Within PBE+D3(BJ), a sheet of SSe3SnZr (space group Cm) (2 layers) is found to have a mean nearest-neighbour distance of 2.621 angstrom, a thickness between the outermost atoms of 9.370 angstrom and an average spacing between adjacent layers of 6.082 angstrom.